First-principles data

CsNdCdTe3 [Cmcm]; r²SCAN+rVV10 (remark: 4f moments left out); net magnetic moment μ: 0.0 Bohr magnetons per atom
catangasite (Ca3Ga3TaSi2O14); HSE06; net magnetic moment μ: 0.0 Bohr magnetons per atom
Sc2Rh3Ge5 [Cmc21]; r2SCAN; net magnetic moment μ: 0.0 Bohr magnetons per atom
Li2MgZrO4 [I-4m2]; r2SCAN; net magnetic moment μ: 0.0 Bohr magnetons per atom
CaNb4VO12 [P1]; r²SCAN+U; net magnetic moment μ: 0.0 Bohr magnetons per atom
A15 V3Si [Pm-3n]; PBEsol; net magnetic moment μ: 0.0 Bohr magnetons per atom
FeB2O4 [P-1]; r²SCAN+U; net magnetic moment μ: 0.0 Bohr magnetons per atom
Nb3C2 [Fddd]; r2SCAN; net magnetic moment μ: 0.0 Bohr magnetons per atom
YRuGa2 [Pnma]; PBEsol; net magnetic moment μ: 0.0 Bohr magnetons per atom
Pd3Pb2Te2 [Pmmn]; r2SCAN; net magnetic moment μ: 0.0 Bohr magnetons per atom
GeTe2 [P-3m1]; r²SCAN+D4; net magnetic moment μ: 0.0 Bohr magnetons per atom
YCuSi [P63/mmc]; r2SCAN; net magnetic moment μ: 0.0 Bohr magnetons per atom
ZnHfO3 [R-3]; PBE0; net magnetic moment μ: 0.0 Bohr magnetons per atom
Th2N2Te [I4/mmm]; rev-vdW-DF2; net magnetic moment μ: 0.0 Bohr magnetons per atom
BaTi2Nb2O6 [I4/mmm]; r2SCAN; net magnetic moment μ: 0.0 Bohr magnetons per atom
CaHf4Se8 [R-3m]; r2SCAN; net magnetic moment μ: 0.0 Bohr magnetons per atom
V2SiO5 [P-1]; r2SCAN (remark: the magnetic order is undecided); net magnetic moment μ: 0.0 Bohr magnetons per atom
Li2ZnGeSe4 [Pc]; r2SCAN; net magnetic moment μ: 0.0 Bohr magnetons per atom
orthorhombic Np; r2SCAN; net magnetic moment μ: 0.0 Bohr magnetons per atom
Al2Sn4O10(O2) [P-1]; r²SCAN+rVV10; net magnetic moment μ: 0.0 Bohr magnetons per atom
Sr2CoNiGe2N [Cm]; r2SCAN; net magnetic moment μ: 0.0 Bohr magnetons per atom
BaAuSn [Imm2]; r2SCAN; net magnetic moment μ: 0.0 Bohr magnetons per atom
LaCdSbO [P4/nmm]; HSE06; net magnetic moment μ: 0.0 Bohr magnetons per atom
BaAgO2 [P4/mmm]; PBEsol; net magnetic moment μ: 0.0 Bohr magnetons per atom
Y5SbTe4 [I4/mmm]; r²SCAN+rVV10; net magnetic moment μ: 0.0 Bohr magnetons per atom
Ba5Te3I3 [C2/m]; r2SCAN; net magnetic moment μ: 0.0 Bohr magnetons per atom
Y2Co2Zn [Immm]; r2SCAN; net magnetic moment μ: 0.4 Bohr magnetons per atom
CsYHgSe3 [Cmcm]; HSE06; net magnetic moment μ: 0.0 Bohr magnetons per atom
half-Heusler NiZnSb; r2SCAN; net magnetic moment μ: 0.0 Bohr magnetons per atom
YZrN2 [R-3m]; r2SCAN; net magnetic moment μ: 0.0 Bohr magnetons per atom
Rb2BaO2 [P-3m1]; r²SCAN+rVV10; net magnetic moment μ: 0.0 Bohr magnetons per atom
Tl2SnO3 [Pnma]; r2SCAN; net magnetic moment μ: 0.0 Bohr magnetons per atom